Computed values

MgO [Fm-3m], C on Mg's site, charge +2, C relaxed off the site
functional: HSE
C–O distance for the 3 nearest O atoms among the neighbors of C and of its initial site: 1.29 angstrom
C–O stretching force constant for the 3 nearest O atoms among the neighbors of C and of its initial site: 34.6 eV/Å²
carbon–oxygen separation for the 4th to 6th nearest O atoms in the combined coordination environment of C and its original site: 2.84 angstrom
C–O bond-stretching force constant (4th to 6th closest O atoms among the neighbours of C and of its original site): -1.4 eV/Å²

alpha-Al$_2$O$_3$, C$_{\mathrm{Al}}$ defect, relaxed off-site C configuration, +1 charge state
functional: GGA-PBEsol
C–O distance for the 3 nearest O atoms among the neighbors of C and of its initial site: 1.31 angstrom
C–O stretching force constant for the 3 nearest O atoms among the neighbors of C and of its initial site: 29.6 eV/Å²
carbon–oxygen separation for the 4th to 6th nearest O atoms in the combined coordination environment of C and its original site: 2.76 angstrom
C–O bond-stretching force constant (4th to 6th closest O atoms among the neighbours of C and of its original site): -0.9 eV/Å²